{"compound": "third transition state in the aqueous cleavage of the Ge-Ge bond of GeF3-GeH3 (a cluster model of germanium) by HF2⁻", "system": "3 further explicit waters, etchant at 1 mol/L, associative path; at this point: Ge-Ge breaks", "method": "B3LYP-D4/C-PCM", "Ge-Ge bond distance (bond to the leaving group) [Å]": 3.695, "modulus of the imaginary frequency ωi [cm^-1]": 65}
{"compound": "Cd-doped wurtzite ZnO with Cd on 16.7% of cation sites", "system": "zero pressure, one Zn₄₀Cd₈O₄₈ SQS", "method": "r²SCAN+rVV10", "ECN of Zn": 4.0, "average bond distance of Zn to its bonded neighbors [Å]": 1.971, "ECN of Cd": 4.0, "average bond distance of Cd to its bonded neighbors [Å]": 2.171, "ECN of O": 3.9, "average bond distance of O to its bonded neighbors [Å]": 1.990}
{"compound": "gas-phase dissociation SiCl3(OtBu) → SiCl3 + OtBu", "method": "ωB97M-V//ωB97X-D3(BJ)", "remark": "not checked against measurements", "bond dissociation energy at 0 K [eV]": 5.14}
{"compound": "gas-phase dissociation AlMe2(SMe) → AlMe2 + SMe", "method": "B2GP-PLYP-D3(BJ)//ωB97X-D3(BJ)", "remark": "not checked against measurements", "bond dissociation energy at 0 K [eV]": 3.90}
{"compound": "amorphous InGaZnO₄ quenched at 3 K/ps", "system": "O atom (bonded to 1 Ga and 2 Zn; 2.87 Å from the defect) at interstitial H (charge -1; as a hydroxyl; nearest metals Ga at 2.4 Å, Zn at 2.5 Å, Zn at 2.9 Å, Zn at 2.9 Å and Ga at 3.1 Å)", "method": "LAK on r²SCAN geometries", "remark": "such values missed their lab check; a learned potential made the glass; metals trap two of the electrons, and in HSE06 such forms are almost never as stable as charge +1", "NQCC C_Q for ¹⁷O [MHz]": 4.84}
{"compound": "Sb-doped SiGe (F-43m, 6.25% of Si sites substituted, 1.5×10²¹ cm⁻³)", "system": "ordered alloy, periodically repeated neutral dopants, lattice constants fixed at the undoped r2SCAN values", "method": "r2SCAN", "remark": "not checked against measurements; rough, as the carriers share unlike valleys", "⟨Δa/a⟩ expected on full cell relaxation [%]": 0.545, "linear lattice dilation per unit dopant density [Å^3]": 3.72, "computed bandgap variation arising from impurity-induced lattice strain alone [eV]": 0.025}
{"compound": "gaseous InH(OMe)2", "system": "name: hydridodimethoxoindium", "method": "r²SCAN-D4//ωB97X-D3(BJ)", "remark": "not checked against measurements", "first vertical ionization energy [eV]": 8.85, "AIE (cation rearranges) [eV]": 8.09, "electron affinity (adiabatic) [eV]": 1.15, "vertical detachment energy of the anion [eV]": 1.97}
{"compound": "MoBr₃(ads) on Mo(111)", "method": "r²SCAN+rVV10//rev-vdW-DF2", "remark": "the same calculation in rev-vdW-DF2 missed its lab check; some starts fell apart, so it may be short-lived", "adsorption energy ΔE_ads (exothermic negative) [eV]": -7.74, "formation energy with Mo(s), HBr(g) and H₂(g) as reference states [eV]": -7.30}
{"compound": "hydroxylated monoclinic HfO2(-111), with 2.3 terminal OH and 2.3 bridging OH per nm²", "system": "C atom (in C13H17Hf; bonded to 3 H and C; one of 2 alike) of the adsorbed product of the step O-H* + Hf(MeCp)2Me(OMe) → O-Hf(MeCp)2Me* + MeOH, coverage 0.76 per nm²", "method": "r²SCAN ΔSCF on r²SCAN+rVV10 geometries", "remark": "not checked against measurements; the product may have lower forms", "core-level C 1s binding-energy shift (relative to C bonded to 3 H and C in gaseous Hf(MeCp)2Me(OMe)) [eV]": -0.67, "initial-state part of the C 1s shift (relative to C bonded to 3 H and C in gaseous Hf(MeCp)2Me(OMe)) [eV]": 0.55, "final-state (screening) part of the C 1s shift (relative to C bonded to 3 H and C in gaseous Hf(MeCp)2Me(OMe)) [eV]": -1.22}
{"compound": "non-crystalline In-Ga oxide of metal composition In:Ga = 2:1", "system": "Ga atom (bonded to 5 O; 2.59 Å from the defect) at an O vacancy (charge +2; the missing O was bonded to 1 In and 2 Ga; nearest metals Ga at 2.1 Å, In at 2.4 Å, Ga at 2.6 Å, In at 3.3 Å and In at 3.3 Å)", "method": "r2SCAN", "remark": "such values missed their lab check; a learned potential made the glass", "gallium-71 quadrupolar coupling C_Q [MHz]": -20.8, "quadrupolar asymmetry": 0.51}
{"compound": "gas-phase reaction ZrCl3I → ZrCl2I + Cl", "method": "PBE0-D3(BJ)", "d(Zr-Cl) to the leaving ligand in the reactant [Å]": 2.313, "cumulative Wiberg-Mayer bond order of the leaving ligand to the remaining fragment": 1.07, "relaxed force constant of the dissociating bond [N/m]": 250, "Bader charge of the leaving ligand in the reactant [e]": -0.59, "electronic bond dissociation energy without fragment relaxation [kJ/mol]": 500}
{"compound": "β-Si3N4(0001) with 6.0 OH and 6.0 NH per nm²", "system": "reaction N-H* + Hf(NMe2)4 → N-Hf(NMe2)3* + HNMe2 (Hf(NMe2)4 = tetrakis(dimethylamido)hafnium) at a full inhibitor layer of (dimethylamino)trimethylsilane (bound by SiMe3(NMe2) + H* → SiC3H9* + C2H7N; 2.0 per nm²), 1.50 nm² cell", "method": "rev-vdW-DF2//r²SCAN+rVV10", "remark": "not checked against measurements; from a constrained structure, not a true saddle; the slab has a lower form", "apparent activation energy relative to the separated reactants [eV]": 5.61, "energy barrier with respect to the adsorbed state [eV]": 6.07, "shift of the transition-state energy by the inhibitor, inhibited less uninhibited surface, each at its best site [eV]": 5.76}
{"compound": "NF₂/α-cristobalite SiO₂(101), single-silanol density 4.9 nm⁻²", "system": "molecularly adsorbed at 0.61 per nm²", "method": "rev-vdW-DF2//r²SCAN+rVV10", "remark": "the same calculation in r2SCAN+rVV10 missed its lab check; at best metastable, as a reacted form is lower in r2SCAN+rVV10", "adsorbate binding energy Eb (more negative = stronger binding) [eV]": -0.13}
{"compound": "an extra Co atom in hydrogenated amorphous silicon nitride (SiN:H) with 20% H", "system": "charge +2, Fermi level at mid-gap, mean over cells' lowest sites", "method": "PBEsol on r²SCAN geometries", "remark": "not checked against measurements; the glass is a bond-switching model; the glass settled further in some cells; the guest binds to a flaw of the glass in some cells; this method may prefer other sites", "solution energy referenced to bulk Co [eV]": 3.45, "solution energy (atomic Co reference) [eV]": -2.37}
{"compound": "bare Ru(0001)", "system": "pentakis(dimethylamido)tantalum adsorbed on a full inhibitor layer of butanethiol (bound by BuSH → C4H9S* + ½ H2; 5.7 per nm²), 1.57 nm² cell", "method": "r²SCAN+rVV10", "closest Ta···H contact, Ta of the molecule to H of an inhibitor [Å]": 3.14, "h(Ta) of the precursor above the uppermost heavy atom of the unperturbed layer [Å]": 3.8, "net molecular charge in the adsorbed state (Bader partitioning) [e]": 0.02}
{"compound": "Al2 Ge2 Sr3", "space_group": "Immm", "system": "r²SCAN geometry, a < b < c setting", "method": "PBEsol", "areal ballistic conductance for transport normal to the (001) plane [×10¹⁵ S/m²]": 0.0561, "areal ballistic conductance for transport normal to the (100) plane [×10¹⁵ S/m²]": 0.245, "areal ballistic conductance for transport normal to the (010) plane [×10¹⁵ S/m²]": 0.180, "areal ballistic conductance for transport normal to the (110) plane [×10¹⁵ S/m²]": 0.235, "areal ballistic conductance for transport normal to the (101) plane [×10¹⁵ S/m²]": 0.240, "areal ballistic conductance for transport normal to the (011) plane [×10¹⁵ S/m²]": 0.177}
{"compound": "hydrogen-terminated AlN(0001) surface", "system": "reaction Mg(C5H5)2(g) + H* → MgC5H5* + C5H6(g) (exchange with a surface group; the molecule's C atom bonds to the surface group's H atom, and the rest of the molecule stays on the surface) at a surface Al atom, three-quarters of the surface atoms H-terminated, A = 1.00 nm² per cell", "method": "HSE06-D3(BJ)//r²SCAN+rVV10", "remark": "not checked against measurements; other bonds change too; the product isn't quite the equation's", "reaction energy ΔE, separated reactants → separated products [eV]": 0.83, "product desorption energy [eV]": 3.94}
{"compound": "vacancy-compensated Sm-doped HfO₂ (monoclinic, P21/c) with 12.5% Sm on cation sites and 3.12% vacancies on O sites", "system": "zero pressure, one Hf₂₈Sm₄O₆₂ SQS", "method": "LDA", "remark": "not checked against measurements", "total energy relative to the ferroelectric orthorhombic phase (Pca21) [meV per formula unit]": -15.8}
{"compound": "4H-SiC", "space_group": "P63mc", "system": "N on C's site, 4H polytype, hexagonal (h) C site, charge +1, no free-carrier scattering, 1e20 defects/cm³", "method": "r²SCAN + T-matrix and Boltzmann transport", "remark": "this method missed its lab check on dopants that give free carriers", "average phonon-defect scattering rate at 2 THz due to the mass difference only [ns⁻¹]": 0.00035, "average phonon-defect scattering rate at 3 THz due to the mass difference only [ns⁻¹]": 0.0018, "average phonon-defect scattering rate at 4 THz due to the mass difference only [ns⁻¹]": 0.0058, "average phonon-defect scattering rate at 6 THz due to the mass difference only [ns⁻¹]": 0.031, "average phonon-defect scattering rate at 8 THz due to the mass difference only [ns⁻¹]": 0.16, "average phonon-defect scattering rate at 12 THz due to the mass difference only [ns⁻¹]": 0.20}
{"compound": "wurtzite gallium mononitride", "system": "Ga-on-N antisite defect (Ga_N), charge +1, spin 3/2, about C3v symmetry, nucleus: Ga with 4 N at 1.96 to 1.97 Å, 3.27 Å from the atom with the most spin", "method": "r²SCAN on HSE06 geometries", "e²qQ/h for ⁶⁹Ga [MHz]": 1.09, "atomic spin population (Voronoi partitioning) [electrons]": 0.002}
{"compound": "wolfram", "space_group": "Im3̄m", "system": "under equibiaxial tensile strain in the (110) plane, relaxed along the normal", "method": "r2SCAN", "average biaxial true stress at 0.8% equibiaxial strain [GPa]": 4.49, "average biaxial true stress at 2% equibiaxial strain [GPa]": 10.4, "average biaxial true stress at 4% equibiaxial strain [GPa]": 18.5, "average biaxial true stress at 6% equibiaxial strain [GPa]": 24.6, "average biaxial true stress at 8% equibiaxial strain [GPa]": 28.6}
{"compound": "iridium", "space_group": "Fm3̄m", "system": "interstitial N paired with Al substituting for Ir, 108 atoms in the defect-free supercell", "method": "RPBE on rescaled r²SCAN geometries", "remark": "not checked against measurements; the interaction reaches far, so further shells and periodic images may matter", "binding energy Eb in the most energetically favorable arrangement identified (positive values indicate attraction) [eV]": 0.468}
{"compound": "CH₃CHCH₂* → CH₃CCH₂* + H* on the Mo/N-terminated β-Mo₂N(001) surface", "method": "harmonic transition-state theory on optB88-vdW//rev-vdW-DF2", "remark": "the same calculation in rev-vdW-DF2 missed its lab check on barriers", "decadic logarithm of the forward rate coefficient in s⁻¹ at 200 °C": 9.0, "decadic logarithm of the forward rate coefficient in s⁻¹ at 300 °C": 9.7, "decadic logarithm of the forward rate coefficient in s⁻¹ at 400 °C": 10.3, "common logarithm of the rate constant of the back reaction in s⁻¹ per site, at 300 °C and unit coverages": 7.7, "base-10 logarithm of the reactive sticking coefficient at 300 °C": 0.0}
{"compound": "polar o-HfO₂ with 6.25% of the cations replaced by Ti", "system": "Hf₃₀Ti₂O₆₄ SQS (one configuration), (111) film, in-plane strain -2% biaxial, single domain, long axis labelled 1, polarization axis labelled 3 with its sense taken from the fluorite parent", "method": "PBEsol", "remark": "not checked against measurements", "elastic stiffness constant C11 [GPa]": 433, "elastic stiffness constant C22 [GPa]": 410, "elastic stiffness constant C33 [GPa]": 389, "elastic stiffness constant C23 [GPa]": 139, "elastic stiffness constant C13 [GPa]": 136, "elastic stiffness constant C12 [GPa]": 179}